DFT results

amorphous In-Ga-Zn-O (In:Ga:Zn = 2:3:1), O atom (bonded to 1 Ga and 2 Zn; 2.87 Å from the defect) at an O vacancy (charge +2; the missing O was bonded to 2 In and 2 Zn; nearest metals In at 1.8 Å, Zn at 2.0 Å, Zn at 2.3 Å, In at 3.0 Å and Ga at 3.3 Å) by LAK on r²SCAN geometries (remark: such values missed their lab check; a learned potential made the glass) -> oxygen-17 quadrupolar coupling C_Q 4.30 MHz